| Compound | Space group | Functional | Remark | Enthalpy of formation [eV atom⁻¹] |
|---|---|---|---|---|
| SrYIr4 | F-43m, #216 | HSE06 | - | -0.55 |
| CuAs3O8 | C2/m | HSE06 | doubtful: it relaxed to a cell whose proportions differ from the given one's by over 8% | -1.04 |
| Zr2C (dizirconium carbide) | P-31m, #162 | PBEsol | - | -0.58 |
| InGeSb2 | R-3m, #166 | LDA | - | 0.05 |
| K2Na2MgZn3P4 | Fmm2, #42 | PET-MAD-S 1.6 (machine-learned potential) | - | -0.60 |
| VIrNi | P63/mmc, #194 | PBEsol | - | -0.35 |
| B2NP | P-4m2, #115 | r²SCAN | - | -0.44 |
| WSi5C6 | P3m1, #156 | LDA | - | -0.05 |